InGaSSe in P3m1, two-dimensional structure, 1L / rMGGAC (remark: doubtful) / E_vac − E_VBM: 6.32 eV
Sn2Pt2SSe7 in Cm, two-dimensional structure, 2 monolayers / HSE03 (remark: doubtful) / E_vac − E_VBM: 6.08 eV
InGa5N6 in C2, (100)-oriented surface, film thickness 9.7 Å / HSE06 / E_vac − E_VBM: 6.42 eV
Au2ZnAt4 in I-42m, (101) surface, 17.1 Å film / HSEsol / E_vac − E_VBM: 5.61 eV
Hf2TiO6 in P42/mnm, (001)-oriented surface, film thickness 9.4 Å / r²SCAN / E_vac − E_VBM: 5.51 eV
Cs2ThI6 in P-3m1, (0001) surface, 13.7 Å film / GGA-PBEsol / E_vac − E_VBM: 5.85 eV
CsH2N in P21/m, (010)-oriented surface, film thickness 10.4 Å / GGA-PBEsol / E_vac − E_VBM: 2.97 eV
In2PAs in Pmc21, (010)-oriented surface, film thickness 21.9 Å / GGA-PBEsol / E_vac − E_VBM: 4.88 eV
KScSe2 in R-3m, (11-20) surface, 9.9 Å film / HSE06 / E_vac − E_VBM: 4.88 eV
Cs2SrZn2Se4 in C2/m, (010)-oriented surface, film thickness 8.5 Å / GGA-PBEsol / E_vac − E_VBM: 4.03 eV
H2MnOCl2 in Pnma, (100)-oriented surface, film thickness 8.9 Å / GGA-PBEsol / E_vac − E_VBM: 5.33 eV
B4CO4 in I-4, (110)-oriented surface, film thickness 4.0 Å / MVS / E_vac − E_VBM: 7.98 eV